First-principles data

Formula & Symmetry & Case & Functional & Remark & Specific surface energy [J/m2] & measured \\
\hline
tetragonal HfGaAl & P4/nmm & (001) face, film thickness 20.9 Å & optB88-vdW & doubtful: it includes the strain energy of another functional's geometry & 1.5 & - \\
monoclinic Rb4Hg2O & C2/m & (010) face, film thickness 4.2 Å & PBEsol & - & 0.2 & - \\
hexagonal IrZn2Ge & P6_3/mmc & (0001) face, film thickness 8.2 Å & r2SCAN+rVV10 & doubtful: it includes the strain energy of another functional's geometry & 1.4 & - \\
orthorhombic TiV5 & Cmmm & (100) face, film thickness 10.8 Å & LDA & doubtful: it includes the strain energy of another functional's geometry & 2.5 & - \\
rhombohedral Ba2PtPdGa6 & R-3m & (11-20) face, film thickness 13.1 Å & HSE06 & doubtful: it includes the strain energy of another functional's geometry & 0.8 & - \\
orthorhombic YAu3 & Pmmn & (001) face, film thickness 15.3 Å & HSE06 & doubtful: it includes the strain energy of another functional's geometry & 1.3 & - \\
tetragonal ScZn2Ga2 & I4/mmm & (100) face, film thickness 3.9 Å & HISS & doubtful: it includes the strain energy of another functional's geometry & 1.2 & - \\
orthorhombic CdZnO2 & Cmc2_1 & (110) face, film thickness 9.1 Å & r2SCAN+D3(BJ) & doubtful: the cells may differ in a second way, such as a distortion that only some of them made, so their differences needn't come from the stated change & 1.2 & - \\
Ir2In3 & P-3m1 & (0001) surface, 11.0 Å film & r2SCAN+SOC & - & 1.1 & - \\
Rh2O3(II)-type iron sesquioxide & Pbcn & (100) face, film thickness 6.9 Å & PBEsol & doubtful & 0.9 & Fe2O3 (R-3c): mean surface energy = 1.357 J/m² \\
TaRuCoZn & F-43m & (110) surface, 8.5 Å film & HSE06 & doubtful: it includes the strain energy of another functional's geometry & 2.9 & - \\
cubic titanium(IV) selenide (TiSe2) & Fd-3m & (001) face, film thickness 10.0 Å & vdW-DF3-opt2 & - & 0.6 & - \\
tetragonal Co2AlSi & P4/mmm & (110) face, film thickness 3.8 Å & PBEsol & - & 2.3 & - \\
orthorhombic Ti5In & Cmmm & (010) face, film thickness 12.5 Å & r²SCAN & - & 2.2 & - \\
orthorhombic MnFe2Co & Pmm2 & (110) face, film thickness 10.2 Å & r²SCAN & - & 2.4 & - \\
cubic BaAuGa & P2_13 & (001) face, film thickness 13.8 Å & HSE06 & doubtful: it includes the strain energy of another functional's geometry & 0.7 & - \\
FrNbF6 & R-3 & (11-20) surface, 4.1 Å film & PBEsol & - & 0.1 & - \\
TaPt5 & Cmmm & (100) surface, 9.8 Å film & r2SCAN+SOC & doubtful: it includes the strain energy of another functional's geometry & 2.4 & - \\
tetragonal Pt4Cu3Sn & I4/mmm & (100) face, film thickness 8.0 Å & r²SCAN & - & 1.8 & - \\
PdAgZn2 & Fm-3m & (110) surface, 10.8 Å film & r2SCAN+D3(BJ) & - & 1.5 & - \\
tetragonal TaRh2 & I4_1/amd & (001) face, film thickness 12.0 Å & MACE-MPA-0 (machine-learned potential) & - & 2.5 & - \\
monoclinic Mg4Y3Cu2 & C2/m & (001) face, film thickness 7.6 Å & PET-OMAD-S (machine-learned potential) & - & 0.7 & - \\
orthorhombic PbSn2Te3 & Immm & (100) face, film thickness 11.2 Å & HSEsol+SOC & doubtful: it includes the strain energy of another functional's geometry & 0.4 & - \\
trigonal Co2NiAl3 & P3m1 & (11-20) face, film thickness 4.0 Å & EAM (force field) & - & 2.6 & - \\
tetragonal ScAsS & P4/nmm & (100) face, film thickness 10.9 Å & r²SCAN & - & 0.7 & - \\
orthorhombic SrCuO2 & - & (100) face, film thickness 8.9 Å & HSE06 & doubtful: it includes the strain energy of another functional's geometry & 1.0 & - \\
UCoP2 & P4/nmm & (100) surface, 5.5 Å film & LDA & doubtful: it includes the strain energy of another functional's geometry & 2.0 & - \\
rhombohedral IrRh2Ni2Al5 & R3m & (11-20) face, film thickness 6.2 Å & PBEsol & - & 1.9 & - \\
tetragonal AuCu2 & I4/mmm & (110) face, film thickness 10.8 Å & EAM (force field) & - & 1.3 & - \\
monoclinic Fe4ZnGa & C2/m & (110) face, film thickness 7.0 Å & SevenNet-0 (machine-learned potential) & doubtful & 0.9 & - \\
orthorhombic CsBeF3 & P2_12_12_1 & (001) face, film thickness 6.5 Å & SevenNet-0 (machine-learned potential) & - & 0.1 & - \\
orthorhombic TiV6Mo5 & Cmmm & (010) face, film thickness 6.5 Å & r²SCAN & - & 2.9 & - \\